Task: estimate the r2SCAN result for CrAsP in C2/m.
Answer: elastic stiffness constant C12 5.2 GPa

Q: What does r²SCAN+U give for RuCoCa2O6 in P-1?
A: The elastic stiffness constant C11 is 256 GPa, the elastic stiffness constant C12 is 126 GPa, the elastic stiffness constant C13 is 136 GPa, the elastic stiffness constant C22 is 245 GPa, the elastic stiffness constant C23 is 123 GPa and the elastic stiffness constant C33 is 282 GPa.

Q: What does r²SCAN+U+rVV10 give for Co3TeO8 in C2/m?
A: The elastic stiffness constant C11 is 406 GPa, the elastic stiffness constant C12 is 81.8 GPa, the elastic stiffness constant C13 is 19.7 GPa, the elastic stiffness constant C22 is 390 GPa, the elastic stiffness constant C23 is 21.1 GPa and the elastic stiffness constant C33 is 50.5 GPa.

Q: What does r2SCAN give for Ir3NiSr2Ge4 in P-4m2?
A: The elastic stiffness constant C66 is 24.0 GPa.

Q: What does r2SCAN give for Co3VSc2 in P63/mmc?
A: The elastic stiffness constant C13 is 86.5 GPa and the elastic stiffness constant C33 is 227 GPa.

Task: estimate the r2SCAN result for AlIn3Ag4Sr2 in P-4m2.
Answer: elastic stiffness constant C44 4.1 GPa

Q: What does r²SCAN+U give for Mn3CoMgO8 in Cm?
A: The elastic stiffness constant C11 is 213 GPa, the elastic stiffness constant C12 is 88.6 GPa, the elastic stiffness constant C13 is 89.8 GPa, the elastic stiffness constant C22 is 254 GPa, the elastic stiffness constant C23 is 76.0 GPa and the elastic stiffness constant C33 is 248 GPa.

Q: What does r2SCAN give for Ni5SbAs in P4/mmm?
A: The elastic stiffness constant C66 is 41.5 GPa.

Q: What does r2SCAN give for InTi3N in Cmmm?
A: The elastic stiffness constant C44 is 42.6 GPa.

Q: What does r2SCAN give for RuCr3Nb4 in Pmmm?
A: The elastic stiffness constant C66 is 36.2 GPa.

Task: estimate the r2SCAN result for SnIn2Sr3 in Cmmm.
Answer: elastic stiffness constant C23 22.2 GPa and elastic stiffness constant C33 48.2 GPa

Task: estimate the r2SCAN result for Au2ScY2 in P4/mbm.
Answer: elastic stiffness constant C66 31.4 GPa

Task: estimate the r2SCAN result for V5Mn6Ga in Immm.
Answer: elastic stiffness constant C13 0.4 GPa

Q: What does r2SCAN give for Nb2S3 in C2/m?
A: The elastic stiffness constant C15 is -4.1 GPa.

Q: What does r2SCAN give for NbCa2O4 in Pbam?
A: The elastic stiffness constant C11 is 284 GPa, the elastic stiffness constant C12 is 111 GPa, the elastic stiffness constant C13 is 81.2 GPa, the elastic stiffness constant C22 is 204 GPa, the elastic stiffness constant C23 is 90.3 GPa and the elastic stiffness constant C33 is 244 GPa.

Q: What does r²SCAN+U give for Fe4MgP12O36 in P1?
A: The elastic stiffness constant C66 is 44.6 GPa and the elastic stiffness constant C16 is 0.8 GPa.

Q: What does r2SCAN give for Ba2In6Ge3 in P-62m?
A: The elastic stiffness constant C11 is 45.4 GPa, the elastic stiffness constant C12 is 44.7 GPa, the elastic stiffness constant C13 is 30.8 GPa, the elastic stiffness constant C33 is 62.8 GPa and the elastic stiffness constant C44 is 1.4 GPa.

Task: estimate the r2SCAN result for CoFe3 in P2/m.
Answer: elastic stiffness constant C15 9.5 GPa

Q: What does r2SCAN give for Zn4Fe5 in I4/mmm (remark: elastically unstable)?
A: The elastic stiffness constant C66 is -12.4 GPa.

Q: What does r2SCAN give for NiErGe3 in Cmmm?
A: The elastic stiffness constant C44 is 40.0 GPa.

Q: What does r²SCAN+U give for La3NiAl2O9 in P321?
A: The elastic stiffness constant C12 is 149 GPa and the elastic stiffness constant C14 is 46.2 GPa.

Task: estimate the r2SCAN result for Al6Zn2Co in P-62m.
Answer: elastic stiffness constant C44 32.8 GPa

Q: What does r2SCAN give for MoPd4Cu in Pmmm?
A: The elastic stiffness constant C55 is 7.5 GPa.

Task: estimate the r²SCAN+rVV10 result for AgGe3Te4 in Pm.
Answer: elastic stiffness constant C46 4.4 GPa